First-principles data

formula  case  method  remark  thermochemical threshold Eth(0 K) [eV]
electron-impact fragmentation of MoSF3 gas into the cation MoSF2⁺ and the atomic anion F⁻  -  B2GP-PLYP-D3(BJ)//ωB97X-D3(BJ)  not checked against measurements; spin-contaminated  10.38
gas-phase DEA reaction GaBr3 + e⁻ → GaBr2 + Br⁻  -  PBE0-D3(BJ)//ωB97X-D3(BJ)  not checked against measurements  0.18
gas-phase dissociative electron attachment e⁻ + Hf(SiMe3)Cl3 → Hf(SiMe3)Cl2⁻ + Cl  -  r2SCAN-D4//ωB97X-D3(BJ)  not checked against measurements; a ground state's spin is unsure  4.36
gas-phase dissociative ionization e⁻ + SnH2(PMe3) → SnH(PMe3) + H⁺ + 2 e⁻  -  r2SCAN-D4//ωB97X-D3(BJ)  not checked against measurements  16.22
electron-impact fragmentation of MoO2Br gas into the cation MoO2⁺ and the atomic anion Br⁻  -  ωB97M-V//ωB97X-D3(BJ)  not checked against measurements  9.23
the gas-phase dissociative ionization e⁻ + POI2 → POI + I⁺ + 2 e⁻  -  PBE0-D3(BJ)//ωB97X-D3(BJ)  not checked against measurements  11.23
the gas-phase dissociative electron attachment e⁻ + 1,3,5-C6H3F3 → C6H3F2 (SMILES Fc1c[c]cc(F)c1) + F⁻  parent molecule: 1,3,5-trifluorobenzene  B2GP-PLYP-D3(BJ)//ωB97X-D3(BJ)  not checked against measurements  2.02
gas-phase ion-pair formation e⁻ + Ga(OEt) → Ga⁺ + OEt⁻ + e⁻  -  r2SCAN-D4//ωB97X-D3(BJ)  not checked against measurements  8.59
the gas-phase dissociative ionization e⁻ + GeEt3Cl → GeEt3⁺ + Cl + 2 e⁻  -  ωB97M-V//ωB97X-D3(BJ)  not checked against measurements  10.56
Cl-atom loss on electron ionization of gaseous VCl3(SH) (products: VCl2(SH)⁺ + Cl + 2 e⁻)  -  B2GP-PLYP-D3(BJ)//ωB97X-D3(BJ)  not checked against measurements; the double hybrid and the other functionals disagree; spin-contaminated  12.80
gas-phase ion-pair formation e⁻ + ZrMe(OMe) → ZrMe⁺ + OCH3⁻ + e⁻  -  CCSD(T)//ωB97X-D3(BJ)  not checked against measurements; a ground state's spin is unsure  9.72
gas-phase dissociative electron attachment e⁻ + Te(vinyl)2 → Te(vinyl) + C2H3⁻  -  r2SCAN-D4//ωB97X-D3(BJ)  not checked against measurements  1.96
gas-phase dissociative electron attachment e⁻ + MoCl4(NMe2) → MoCl4 + NMe2⁻  -  B2GP-PLYP-D3(BJ)//ωB97X-D3(BJ)  not checked against measurements; spin-contaminated  1.42
the gas-phase dissociative electron attachment e⁻ + AlF2Cl → AlFCl⁻ + F  -  r2SCAN-D4//ωB97X-D3(BJ)  not checked against measurements  4.52
gas-phase ion-pair formation e⁻ + Ru(Me-amd)2(CO) → Ru(Me-amd)(CO)⁺ + Me-amd⁻ + e⁻  Me-amd: N,N'-dimethylacetamidinato  PBE0-D3(BJ)//ωB97X-D3(BJ)  not checked against measurements  8.37
gas-phase dissociative ionization e⁻ + Ru(allyl)(cod) → Ru(allyl)⁺ + cod + 2 e⁻  cod: 1,5-cyclooctadiene  PBE0-D3(BJ)//ωB97X-D3(BJ)  not checked against measurements  9.62